DFT results

With LAK on r²SCAN geometries, we obtain for an H atom (neighbours Ga at 1.65 Å (which has 3 O), Zn at 1.76 Å (3 O); nearest O at 2.78 and 2.80 Å) at an O vacancy holding two H (charge 0; as two H on metals; the missing O was bonded to 1 In and 2 Ga; nearest metals Ga at 1.6 Å, In at 2.2 Å, Ga at 2.5 Å, Zn at 2.9 Å and Ga at 3.6 Å) in InGaZnO₄ (amorphous, low density, 5.53 g/cm³) (remark: such values missed their lab check, which had only other elements; a learned potential made the glass) a ²H quadrupolar coupling constant (C_Q) of 0.077 MHz and an EFG tensor asymmetry of 0.18.